We ran PBE0-D3(BJ)/SMD//B3LYP-D4 with no outer waters on the aqueous conversion of [Cr(C2H6O7P2)(H2O)4]⁺ (octahedral, quartet, ligand bound by 2 phosphoryl O, protonated at alcohol O and phosphoryl O ×2) to [Cr(C2H6O7P2)(H2O)5]⁺ (octahedral, quartet, ligand bound by 1 phosphoryl O, protonated at alcohol O and phosphoryl O ×2) (balanced by liquid water; ligand, in any protonation state: 1-hydroxyethane-1,1-diphosphonate) (remark: not checked against measurements) and found that its standard Gibbs energy change at 25 °C is 37.2 kJ/mol.

When the reaction Si2H6(g) → SiH3* + SiH3* (dissociative adsorption) at the two atoms of one dimer (bare Si and bare Si) on otherwise Br-covered Si(001)-2×1 (2.36 nm² cell) is calculated with rev-vdW-DF2//r2SCAN+rVV10 (remark: not checked against measurements), the adsorption energy before reaction (negative if bound) is -0.57 eV and the reaction energy (from the separated reactants to the product) is -2.30 eV.

When substitutional defect Hf_W in an unsupported 2H-WSe₂ sheet one monolayer thick is calculated with dielectric-dependent range-separated hybrid r2SCAN, the most stable charge with Fermi level in mid gap is -1 e, the highest stable charge is 1 e and the lowest stable charge is -2 e.

We ran transition-state theory with Eckart tunneling on ωB97M-V//ωB97X-D3(BJ) on the gas-phase oxidative addition RhCl(PF3) + CH3CH2I → Rh(C2H5)ClI(PF3) (remark: this method missed its lab check on rates; needs a change of spin, so may be far slower; overstated, as the saddle lies below the reactants; may be far slower at low pressure; backside and radical paths weren't searched) and found that its log10 of the rate constant in cm³ molecule⁻¹ s⁻¹ (100 °C, singlet path, high-pressure limit) is -11.6, its log10 of the rate constant in cm³ molecule⁻¹ s⁻¹ (200 °C, singlet path, high-pressure limit) is -12.5, its log10 of the rate constant in cm³ molecule⁻¹ s⁻¹ (300 °C, singlet path, high-pressure limit) is -13.1 and its log10 of the rate constant in cm³ molecule⁻¹ s⁻¹ (400 °C, singlet path, high-pressure limit) is -13.4.